Computed values

crystal; symmetry; system; method; total magnetic moment per cell [μB]; maximum local spin moment [μB]
CsKSb3; #69; neutral K vacancy (VK), 30 atoms per supercell; r2SCANh; 1; 0.125
Al5NP4; I-4; neutral Al vacancy (next to 1 N), 30-atom cell; DFT-r2SCAN; 0.998; 0.232
SrSnF6; #149; neutral F vacancy (VF), 24 atoms per supercell; TPSS; 1; 0.433
HNiOCl; #8; substitutional Sb impurity at the Ni site (SbNi), 1 of 9 replaced; LDA+U; 15; 1.677